## HfO2 in Pca21, La on Hf's site next to a vacancy of O, charge 0, spin 1/2, on the O site with 3 Hf at a mean 2.10 Å, about C1 symmetry, nucleus: Hf with 6 O at 2.03 to 2.21 Å, 3.57 Å from the atom with the most spin
HSE06 results
remark: hardly checked against measurements for such a metal; the electron may be partly the host's own; the orbital term is left out, and may be large; the isotropic part lacks core polarization
isotropic component of the ¹⁷⁷Hf hyperfine tensor: 72.0 MHz
¹⁷⁷Hf anisotropic hyperfine parameter b (A∥ = a + 2b): 9.54 MHz